## ordered BaMgSe0.5S1.5 (#25), +1% uniaxial strain parallel to [001]
GGA-PBEsol results
wavenumber of the lowest-lying optical phonon at the Brillouin zone centre (negative if imaginary): 47.47 cm-1
average ε∞: 5.375
directionally averaged long-wavelength refractive index: 2.318

## CrB-type yttrium monosilicide
PET-MAD-S 1.6 (machine-learned potential) results
wavenumber of the lowest-lying optical phonon at the Brillouin zone centre (negative if imaginary): 143.2 cm-1

## ordered Cs0.5Rb2.5AuBr2 (#12), under biaxial strain of -0.5% in the (001) plane
r²SCAN results
wavenumber of the lowest-lying optical phonon at the Brillouin zone centre (negative if imaginary): 32.66 cm-1
average ε∞: 2.789
directionally averaged long-wavelength refractive index: 1.670

## Cu2SnCl6 (#146), under biaxial strain of +3% in the (0001) plane
HSE06+D3(BJ) results
wavenumber of the lowest-lying optical phonon at the Brillouin zone centre (negative if imaginary): 61.66 cm-1

## FrNiH (#63)
PET-MAD-S 1.6 (machine-learned potential) results
wavenumber of the lowest-lying optical phonon at the Brillouin zone centre (negative if imaginary): 34.27 cm-1

## PSeCl (P21/m)
rVV10 results
wavenumber of the lowest-lying optical phonon at the Brillouin zone centre (negative if imaginary): -69.61 cm-1

## AlVO4 (aluminium vanadate) (#216), under biaxial strain of +2% in the (001) plane
r²SCAN results
wavenumber of the lowest-lying optical phonon at the Brillouin zone centre (negative if imaginary): 43.85 cm-1

## R-phase BFO, -0.5% uniaxial strain parallel to [0001]
HSE06 results
wavenumber of the lowest-lying optical phonon at the Brillouin zone centre (negative if imaginary): 77.11 cm-1